Simulation summary

r²SCAN predicts that ordered TiGe₁.₅Si₀.₅ (Pmma) has a shear modulus G of 88 GPa and a Young's modulus (Y) of 211 GPa.
r²SCAN gives HfTa₂C₃ (P6₃mc) a shear modulus G of 222 GPa and a Young's modulus (Y) of 537 GPa.
r²SCAN gives MgSc5Nb6O24 (P1) a shear modulus G of 68 GPa and a Young's modulus (Y) of 178 GPa.
r2SCAN+rVV10 predicts that LiInO2 (I41/amd) has a shear modulus G of 65 GPa and a Young's modulus (Y) of 165 GPa.
r²SCAN predicts that Mg₂Nb₅Ir₅Zn₃Sb₂ (Imm2) has a shear modulus G of 72 GPa and a Young's modulus (Y) of 190 GPa.
r2SCAN+D4 gives Hf2ON2H2 (R-3m) a shear modulus G of 47 GPa and a Young's modulus (Y) of 118 GPa.
r2SCAN+rVV10 predicts that K₆H₄O (R3̄c) has a shear modulus G of 7 GPa and a Young's modulus (Y) of 18 GPa.
GGA-PBEsol predicts that La₆NbO₁₂ (R3̄) has a shear modulus G of 45 GPa and a Young's modulus (Y) of 122 GPa.
r²SCAN gives TiTaAuB (Cmcm) a shear modulus G of 123 GPa and a Young's modulus (Y) of 309 GPa.
r²SCAN predicts that CoFe4Te4 (I4) has a shear modulus G of 24 GPa and a Young's modulus (Y) of 62 GPa.
r2SCAN+rVV10 predicts that Hg2Zn2TeSe3 (C2) has a shear modulus G of 20 GPa and a Young's modulus (Y) of 53 GPa.
r2SCAN+U gives MnGa3Al4O12 (P-1) a shear modulus G of 106 GPa and a Young's modulus (Y) of 278 GPa.
r²SCAN predicts that BaHg (Pm3̄m) has a shear modulus G of 15 GPa and a Young's modulus (Y) of 38 GPa.
GGA-PBEsol predicts that Zr₄NiGe (I422) has a shear modulus G of 31 GPa and a Young's modulus (Y) of 87 GPa.
r²SCAN predicts that sodium disilicate (Na₂Si₂O₅) (P2₁/c) has a shear modulus G of 37 GPa and a Young's modulus (Y) of 88 GPa. In experiments on Na2Si2O5 (amorphous), the shear modulus is 22.9 GPa and the Young's modulus is 60.3 GPa.
r²SCAN predicts that ordered PdIn₀.₅Ga₀.₅ (P4/mmm) has a shear modulus G of 37 GPa and a Young's modulus (Y) of 102 GPa.
r2SCAN+U+rVV10 gives Ni₂GeTc₂TeO₁₄ (P3̄1c) a shear modulus G of 41 GPa and a Young's modulus (Y) of 101 GPa.
r²SCAN gives Mg₂ZrNi (Cmcm) a shear modulus G of 35 GPa and a Young's modulus (Y) of 90 GPa.
r²SCAN gives Hf₄In₃C₂ (P6̄m2) a shear modulus G of 75 GPa and a Young's modulus (Y) of 188 GPa.
r2SCAN+U predicts that Ba₄Mn₄SbO₃(PO₄)(P₂O₇)₃ (P1) has a shear modulus G of 28 GPa and a Young's modulus (Y) of 72 GPa.
r2SCAN+rVV10 gives Li₃Zn₄GaAl₂Si₁₀S₁₀ (Cm) a shear modulus G of 35 GPa and a Young's modulus (Y) of 89 GPa.
r²SCAN gives Zr₃₀NiIn₄CBi₁₈ (P31m) a shear modulus G of 55 GPa and a Young's modulus (Y) of 139 GPa.
r²SCAN predicts that Ca2Au2O7 (Imma) has a shear modulus G of 78 GPa and a Young's modulus (Y) of 200 GPa.
r2SCAN+rVV10 gives Bi₂GeS₄ (R3̄m) a shear modulus G of 25 GPa and a Young's modulus (Y) of 62 GPa.